{"formula": "Fe3Tl2B2", "sg": "Cmmm", "xc": "DFT-PBEsol", "mass density [g/cm3]": 11.19, "mean nearest-neighbour (NN) spacing [Å]": 2.290, "cell parameter a [Å]": 2.941, "length of lattice vector b [Å]": 20.86, "cell length c [Å]": 2.894, "mean Tl-site bond distance (CN = 14) [Å]": 2.984}
{"formula": "BaSn2Te3", "sg": "#164", "case": "+2.4% strain along the [0001] axis, no transverse cell relaxation", "xc": "PET-OMat-S (machine-learned potential)", "E_strained − E_unstrained [meV atom⁻¹]": 3.426, "uniaxial stress (tension positive) [GPa]": 1.217}
{"formula": "rorisite (CaFCl)", "sg": "#129", "case": "+2.4% biaxial strain parallel to (001)", "xc": "evGW@r2SCAN", "calculated minimum direct band gap [eV]": 10.08}
{"formula": "VIr3Ga2", "sg": "#123", "case": "external pressure of 5 GPa", "xc": "DFT-r2SCAN", "cell parameter a [Å]": 2.837, "cell length c [Å]": 10.09, "mass density [g/cm3]": 15.69, "mean nearest-neighbour (NN) spacing [Å]": 2.609, "mean V-site bond distance (CN = 12) [Å]": 2.710}
{"formula": "Al5PtCo2", "sg": "#139", "xc": "optPBE-vdW", "calculated bandgap energy [eV]": 0.00}
{"formula": "Zr2W2N3", "sg": "C2/m", "case": "+0.8% uniaxial strain along [100]", "xc": "DFT-r2SCAN", "average DOS within approximately ±0.2 eV of the Fermi level [states/eV per atom]": 0.241, "E_strained − E_unstrained [meV atom⁻¹]": 0.837, "uniaxial stress (tension positive) [GPa]": 2.485}
{"formula": "C12H12N2Te2", "sg": "#2", "case": "external pressure of 8 GPa", "xc": "HSE06+D3(BJ)", "calculated bandgap energy [eV]": 1.63}
{"formula": "Na3Ag3As2", "sg": "#166", "xc": "DFT-PBEsol", "lowest zone-center optical phonon frequency (negative if imaginary) [1/cm]": 51.69}
{"formula": "WFe2Ni", "sg": "#123", "case": "-0.8% biaxial strain parallel to (001)", "xc": "DFT-r2SCAN", "average DOS within approximately ±0.2 eV of the Fermi level [states/eV per atom]": 0.517, "Fermi velocity averaged over the Fermi surface [10⁵ m/s]": 3.734, "spin polarisation near the Fermi level [%]": -37.40, "largest on-site spin moment [Bohr magnetons]": 1.732, "orbital magnetic moment μL of the most magnetic species [Bohr magnetons]": 0.041, "E_strained − E_unstrained [meV atom⁻¹]": 1.638}
{"formula": "Zr3Ni4Ge2Si2", "sg": "#71", "xc": "r2SCAN-L", "remark": "doubtful: it includes the strain energy of another functional's geometry", "formation energy from the elements [eV/atom]": -0.79}
{"formula": "Hf2RuPdP2", "sg": "#40", "xc": "LAK", "average electron effective mass [m0]": 0.61}
{"formula": "Ti3VRu2Si4", "sg": "#38", "xc": "TM", "net magnetic moment μ [μ_B/atom]": 0.09}
{"formula": "WC", "sg": "Fm-3m", "case": "on the lattice of TaC", "xc": "DFT-PBEsol", "remark": "doubtful", "Fermi velocity averaged over the Fermi surface [10⁵ m/s]": 6.914}
{"formula": "Ti8Ni", "sg": "I4/mmm", "xc": "DFT-PBEsol", "volume [Å³ per atom]": 15.6}
{"formula": "Ba2IrAu", "sg": "R3m", "xc": "SCAN", "remark": "doubtful: it includes the strain energy of another functional's geometry", "formation energy from the elements [eV/atom]": -0.39}
{"formula": "Cd5S2Se2Te", "sg": "#1", "case": "Cm site ordering, fraction of unlike pairs = 58%", "xc": "DFT-PBEsol", "mass density [g/cm3]": 6.816, "mean nearest-neighbour (NN) spacing [Å]": 2.698}
{"formula": "MgFe3O4", "sg": "#221", "case": "↑↑↓", "xc": "DFT-r2SCAN", "net magnetic moment μ [μ_B/atom]": 0.50}
{"formula": "MoCoNi2Si5", "sg": "#44", "case": "ε_biax = +2% in the (100) plane, all other strains zero", "xc": "DFT-r2SCAN", "mean nearest-neighbour (NN) spacing [Å]": 2.342, "shortest Co–neighbor distance in the first coordination shell [Å]": 2.311, "maximum first-shell Co–neighbour separation r_max [Å]": 2.423}
{"formula": "CaMgTi4O10", "sg": "#38", "case": "under uniaxial strain of -0.5% in the [001] direction", "xc": "DFT-PBEsol", "volume [Å³ per atom]": 13.8}
{"formula": "Ti6C3S2", "sg": "#12", "xc": "DFT-HSE06", "average DOS within approximately ±0.4 eV of the Fermi level [states/eV per atom]": 0.361}
{"formula": "Ga2S2Te", "sg": "#109", "case": "-1% biaxial strain parallel to (110)", "xc": "DFT-PBEsol", "mh* (harmonic average over directions) [m0]": 0.492, "E_strained − E_unstrained [meV atom⁻¹]": 1.092, "mean in-plane stress (negative in compression) [GPa]": -0.556}
{"formula": "KBe2BO3F2", "sg": "#155", "xc": "SevenNet-l3i5 (machine-learned potential)", "formation energy from the elements [eV/atom]": -2.87}
{"formula": "Co3Cu5", "sg": "P4/mmm", "xc": "HSE12s", "calculated bandgap energy [eV]": 0.00}
{"formula": "Zn3Hg4STe6", "sg": "#160", "xc": "Stillinger-Weber (force field)", "G_Hill [GPa]": 16.32, "Young's modulus E in the Hill approximation [GPa]": 43.99, "elastic stiffness constant C11 [GPa]": 69.57, "elastic stiffness constant C12 [GPa]": 37.28, "elastic stiffness constant C13 [GPa]": 35.34, "elastic stiffness constant C33 [GPa]": 78.19}